Calculations on Cs2GeSe3 in C2/m with r²SCAN+rVV10, at 300 K with vibrations yield an equilibrium volume at 300 K (r2SCAN + phonons) of 37.89 Å³/atom.

Calculations on As2Se2S in Pnma with r²SCAN+D4 yield a mass density of 4.59 g/cm3 and a formation energy with respect to competing phases of 42 meV/atom.

With DFT (r2SCAN), we obtain for Ti2Ir2Au2Al in Amm2 (remark: the magnetic order is undecided) a net spin moment of 0.0 μB per atom.

Calculations on Ba40NbGeBi14O16 in I4/mmm with r²SCAN+rVV10 yield a bulk modulus of 40 GPa.